DFT results

r²SCAN+U+rVV10 predicts that the (114) facet of W2K4OCl10 (#139) (terminated by OCl2 (out of OCl4), with Cl beneath and, on the other side, terminated by 2 Cl (out of OCl4), with Cl, WCl2, 4 K, WCl2, Cl and OCl4 beneath) has an average surface energy of 0.27 J/m^2 and an average isotropic surface stress (positive = tensile) of 0.1 N/m.

r²SCAN+rVV10 predicts that the (001) surface of Cu2ZnGeTe4 (I-4) (ending in half a plane of Te over CuZn and, on the other side, ending in half a plane of Te over CuGe) has an average surface energy of 0.75 J/m^2 and an average isotropic surface stress (positive = tensile) of 0.2 N/m.

r2SCAN gives the (100) facet of Pd5Y2Si2 (#123) (Y2Pd2-terminated, with Pd3Si2 beneath and, on the other side, Pd3Si2-terminated, with Y2Pd2 beneath) an average surface energy of 1.74 J/m^2 and an average isotropic surface stress (positive = tensile) of 1.6 N/m.

r2SCAN predicts that the (100) facet of Ni3Co7 (#38) (Co3Ni2-terminated, with Co4Ni beneath and, on the other side, Co4Ni-terminated, with Co3Ni2 beneath) has an average surface energy of 2.55 J/m^2 and an average isotropic surface stress (positive = tensile) of 1.6 N/m.

r2SCAN gives the (001) facet of kesterite-type SnMgCu2Se4 (terminated by Cu (out of CuSn), with 2 Se beneath and, on the other side, terminated by Sn (out of CuSn), with 2 Se beneath) an average surface energy of 0.74 J/m^2 and an average isotropic surface stress (positive = tensile) of 0.4 N/m.

r2SCAN predicts that the (001) facet of PtCuPSe2 (#36) (terminated by 2 Se, with Pt beneath and, on the other side, P-terminated, with Cu beneath) has an average surface energy of 0.75 J/m^2 and an average isotropic surface stress (positive = tensile) of 0.8 N/m.

r2SCAN predicts that the (011) facet of Ir3B2 (#74) (Ir-terminated, with IrB beneath and, on the other side, IrB-terminated, with Ir beneath) has an average surface energy of 2.76 J/m^2 and an average isotropic surface stress (positive = tensile) of 3.7 N/m.

r2SCAN gives the (110) facet of AuPd2Ca5 (#140) (terminated by half a layer of Pd, with 2 Ca beneath and, on the other side, terminated by half a layer of Pd, with Ca4Pd2 beneath) an average surface energy of 0.81 J/m^2 and an average isotropic surface stress (positive = tensile) of 0.3 N/m.

r2SCAN predicts that the (0001) facet of Ga2Ru3Hf (#164) (Ru-terminated, with Ga beneath and, on the other side, Ga-terminated, with Ru beneath) has an average surface energy of 2.57 J/m^2 and an average isotropic surface stress (positive = tensile) of 2.2 N/m.

r2SCAN predicts that the (101) facet of Lu2Ba3O7 (#139) (Ba-terminated, with O beneath and, on the other side, O-terminated, with Ba beneath) has an average surface energy of 0.86 J/m^2 and an average isotropic surface stress (positive = tensile) of 0.0 N/m.

r2SCAN gives the (11-20) facet of Mo3W (#166) (terminated by 2 Mo, with WMo beneath and, on the other side, WMo-terminated, with 2 Mo beneath) an average surface energy of 3.15 J/m^2 and an average isotropic surface stress (positive = tensile) of 3.3 N/m.

r²SCAN+rVV10 predicts that the (112) facet of cristobalite-like GeSe2 (#122) (terminated by 1.5 Se (out of 2 Se), with Ge beneath and, on the other side, terminated by 0.5 Se (out of 2 Se), with Ge beneath) has an average surface energy of 0.56 J/m^2, a height of occupied surface states above the valence-band maximum (VBM) of 0.23 eV, an onset of empty surface states below the bulk CB edge of 0.21 eV and an average isotropic surface stress (positive = tensile) of 0.0 N/m.